Calculated properties

- YAl₂N₃ (Cmc2₁, No. 36), interstitial potassium (Kᵢ): the study of a defect (r2SCAN, against HSE06's band edges, with one trapped carrier's self-interaction removed) mid-gap defect formation energy in the most favourable chemical-potential limit 5.92 eV